HgTe (space group F-43m), (110) surface, 7.0 Å film / GGA-PBE / average nearest-neighbour interatomic distance: 2.824 Å / extent of the slab's atomic coordinates along the surface normal: 5.058 Å / separation of the closest pair of atoms: 2.812 Å
alpha-GeSe (space group Pnma), 2D slab, 2 ML / rVV10 / average nearest-neighbour interatomic distance: 2.593 Å / height difference Δz between the highest and lowest atoms: 8.285 Å / mean spacing of neighbouring layers: 5.655 Å
monoclinic ThTe<sub>2</sub>I<sub>2</sub> (space group C2/m), 2D slab, 3 ML / r2SCAN+D3(BJ) / average nearest-neighbour interatomic distance: 2.992 Å / height difference Δz between the highest and lowest atoms: 19.55 Å / mean spacing of neighbouring layers: 7.301 Å
(11-20)-oriented hexagonal CoAg surface (space group P-6m2), t<sub>film</sub> = 8.0 Å / GGA-PBEsol / average nearest-neighbour interatomic distance: 2.433 Å / extent of the slab's atomic coordinates along the surface normal: 7.074 Å / separation of the closest pair of atoms: 2.212 Å